Simulation summary

Q: What does PET-OMAD-S (machine-learned potential) give for WSe3 [P6/mmm]?
A: The Voigt–Reuss–Hill shear modulus is 27.47 GPa, the Hill-averaged Young's modulus is 71.97 GPa, the single-crystal elastic constant C11 is 124.5 GPa, the single-crystal elastic constant C12 is 34.36 GPa, the single-crystal elastic constant C13 is 20.97 GPa and the single-crystal elastic constant C33 is 168.7 GPa.

Q: What does PET-OMat-S (machine-learned potential) give for ZrZn [Pm-3m]?
A: The Voigt–Reuss–Hill shear modulus is 38.39 GPa, the Hill-averaged Young's modulus is 102.6 GPa, the single-crystal elastic constant C11 is 126.8 GPa, the single-crystal elastic constant C12 is 93.19 GPa, the single-crystal elastic constant C44 is 66.03 GPa and the νH is 0.336.

Task: estimate the PET-OMat-S (machine-learned potential) result for Zr3Si3N8 [R-3m].
Answer: Voigt–Reuss–Hill shear modulus 111.1 GPa, Hill-averaged Young's modulus 285.3 GPa, single-crystal elastic constant C11 374.4 GPa, single-crystal elastic constant C12 151.3 GPa, single-crystal elastic constant C13 123.7 GPa and single-crystal elastic constant C33 438.8 GPa

Q: What does PET-OMat-S (machine-learned potential) give for TaVFe2 [P4/mmm]?
A: The Voigt–Reuss–Hill shear modulus is 74.82 GPa, the Hill-averaged Young's modulus is 200.8 GPa, the single-crystal elastic constant C11 is 361.4 GPa, the single-crystal elastic constant C12 is 101.1 GPa, the single-crystal elastic constant C13 is 167.7 GPa and the single-crystal elastic constant C33 is 306.9 GPa.

Q: What does DFT-LDA give for LuInN2 [P3m1]?
A: The Voigt–Reuss–Hill shear modulus is 40.84 GPa, the Hill-averaged Young's modulus is 111.1 GPa, the single-crystal elastic constant C11 is 223.9 GPa, the single-crystal elastic constant C12 is 129.5 GPa and the single-crystal elastic constant C13 is 115.5 GPa.

Q: What does SevenNet-l3i5+D3(BJ) (machine-learned potential) give for Zn2SnGeO6 [R3]?
A: The Voigt–Reuss–Hill shear modulus is 82.58 GPa, the Hill-averaged Young's modulus is 216.0 GPa, the single-crystal elastic constant C11 is 329.3 GPa, the single-crystal elastic constant C12 is 153.1 GPa, the single-crystal elastic constant C13 is 118.7 GPa and the single-crystal elastic constant C33 is 263.9 GPa.

Q: What does PET-OMAD-S (machine-learned potential) give for AgPdAl2 [Fm-3m]?
A: The Voigt–Reuss–Hill shear modulus is 27.97 GPa, the Hill-averaged Young's modulus is 78.20 GPa, the single-crystal elastic constant C11 is 137.4 GPa, the single-crystal elastic constant C12 is 122.6 GPa, the single-crystal elastic constant C44 is 62.15 GPa and the νH is 0.398.

Q: What does PET-OMAD-S (machine-learned potential) give for GePb3 [P2/m]?
A: The Voigt–Reuss–Hill shear modulus is 7.87 GPa, the Hill-averaged Young's modulus is 22.09 GPa, the νH is 0.403, the isotropic aggregate VP is 2.166 km s⁻¹, the vt (polycrystal) is 0.874 km s⁻¹ and the Debye temperature ΘD from the average sound velocity is 97.07 K.

Task: estimate the PET-OMat-S (machine-learned potential) result for PdIrGeSi [Pmn2_1].
Answer: Voigt–Reuss–Hill shear modulus 72.71 GPa and Hill-averaged Young's modulus 190.6 GPa

Task: estimate the SevenNet-0 (machine-learned potential) result for ordered AgTa0.5Nb0.5O3 [R3].
Answer: Voigt–Reuss–Hill shear modulus 19.30 GPa, Hill-averaged Young's modulus 55.05 GPa, single-crystal elastic constant C11 176.3 GPa, single-crystal elastic constant C12 112.7 GPa, single-crystal elastic constant C13 91.05 GPa and single-crystal elastic constant C33 174.7 GPa

Q: What does SevenNet-0 (machine-learned potential) give for YSc2In2N5 [Cm]?
A: The Voigt–Reuss–Hill shear modulus is 81.04 GPa, the Hill-averaged Young's modulus is 208.2 GPa, the νH is 0.285, the isotropic aggregate VP is 6.585 km s⁻¹, the vt (polycrystal) is 3.613 km s⁻¹ and the Debye temperature ΘD from the average sound velocity is 512.7 K.

Task: estimate the MACE-MPA-0 (machine-learned potential) result for LaPtIn [P-62m].
Answer: Voigt–Reuss–Hill shear modulus 34.38 GPa, Hill-averaged Young's modulus 90.51 GPa, single-crystal elastic constant C11 127.0 GPa, single-crystal elastic constant C12 52.46 GPa, single-crystal elastic constant C13 69.65 GPa and single-crystal elastic constant C33 102.8 GPa

Q: What does MACE-MPA-0 (machine-learned potential) give for CsBaBr3 [Pnma]?
A: The Voigt–Reuss–Hill shear modulus is 5.36 GPa, the Hill-averaged Young's modulus is 14.04 GPa, the νH is 0.309, the isotropic aggregate VP is 2.239 km s⁻¹, the vt (polycrystal) is 1.178 km s⁻¹ and the Debye temperature ΘD from the average sound velocity is 111.2 K.

Q: What does PBE+D3(BJ) give for TiSnS4 [P3m1]?
A: The Voigt–Reuss–Hill shear modulus is 23.02 GPa, the Hill-averaged Young's modulus is 57.84 GPa, the single-crystal elastic constant C11 is 136.4 GPa, the single-crystal elastic constant C12 is 32.45 GPa and the single-crystal elastic constant C13 is 11.73 GPa.

Task: estimate the r2SCAN meta-GGA result for ordered RuGe0.5Si0.5 [P2_1].
Answer: Voigt–Reuss–Hill shear modulus 100.6 GPa and Hill-averaged Young's modulus 258.8 GPa

Task: estimate the PBE+D4 result for In2NP [Pmc2_1].
Answer: Voigt–Reuss–Hill shear modulus 35.95 GPa, Hill-averaged Young's modulus 94.98 GPa, νH 0.321, empirically estimated Vickers hardness 5.429 GPa, isotropic aggregate VP 4.938 km s⁻¹ and vt (polycrystal) 2.535 km s⁻¹

Task: estimate the PET-MAD-S 1.6 (machine-learned potential) result for Ga2AlN2Sb [Cm].
Answer: Voigt–Reuss–Hill shear modulus 58.72 GPa, Hill-averaged Young's modulus 149.0 GPa, νH 0.269, isotropic aggregate VP 5.699 km s⁻¹, vt (polycrystal) 3.203 km s⁻¹ and Debye temperature ΘD from the average sound velocity 427.5 K

Q: What does PET-MAD-S 1.6+D3(BJ) (machine-learned potential) give for Cd4Hg2S5Te [P3m1]?
A: The Voigt–Reuss–Hill shear modulus is 13.46 GPa, the Hill-averaged Young's modulus is 37.41 GPa, the single-crystal elastic constant C11 is 80.36 GPa, the single-crystal elastic constant C12 is 47.96 GPa, the single-crystal elastic constant C13 is 41.55 GPa and the single-crystal elastic constant C33 is 84.63 GPa.

Task: estimate the DFT-LDA result for hexagonal diamond Si [P6_3/mmc].
Answer: Voigt–Reuss–Hill shear modulus 64.72 GPa, Hill-averaged Young's modulus 158.8 GPa, single-crystal elastic constant C11 194.8 GPa, single-crystal elastic constant C12 54.43 GPa and single-crystal elastic constant C13 37.60 GPa
In experiments on Si (Fd-3m), the shear modulus is 68.1 GPa (Voigt average of single-crystal constants). In experiments on Si (phase not stated), the Young's modulus is 165 GPa (melt-infiltrated phase in composite matrix, nanoindentation).

Task: estimate the GFN1-xTB (tight binding) result for ordered Si0.5Ge0.5 [Cm].
Answer: Voigt–Reuss–Hill shear modulus 40.19 GPa and Hill-averaged Young's modulus 102.8 GPa

Task: estimate the SevenNet-l3i5 (machine-learned potential) result for Ru4Rh2CoIrAl8 [Cmmm].
Answer: Voigt–Reuss–Hill shear modulus 70.50 GPa and Hill-averaged Young's modulus 190.9 GPa

Task: estimate the MACE-MPA-0 (machine-learned potential) result for ScCdInO4 [Imma].
Answer: Voigt–Reuss–Hill shear modulus 46.73 GPa, Hill-averaged Young's modulus 125.1 GPa, νH 0.339, isotropic aggregate VP 5.790 km s⁻¹, vt (polycrystal) 2.859 km s⁻¹ and Debye temperature ΘD from the average sound velocity 396.9 K

Task: estimate the GGA-PBE result for ordered CuIn0.5Al0.5O2 [P-3m1].
Answer: Voigt–Reuss–Hill shear modulus 46.39 GPa, Hill-averaged Young's modulus 125.1 GPa, single-crystal elastic constant C11 183.9 GPa, single-crystal elastic constant C12 80.94 GPa and single-crystal elastic constant C13 96.64 GPa

Q: What does SevenNet-0+D3(BJ) (machine-learned potential) give for Mo4Se5Te3 [Pm]?
A: The Voigt–Reuss–Hill shear modulus is 16.66 GPa, the Hill-averaged Young's modulus is 45.17 GPa and the νH is 0.356.